Calculated properties

Q: What does DFT-r2SCAN give for Y₂Ga₅ (C2/m, no. 12) (remark: metallic, and in good metals electrons carry most of the heat)?
A: The bulk over shear modulus is 1.42, the longitudinal sound speed is 5.04 km/s, the transverse sound speed is 3.04 km/s, the mean sound speed is 3.36 km/s, the Debye temperature is 368 K and the minimum lattice thermal conductivity is 0.84 W/(m K).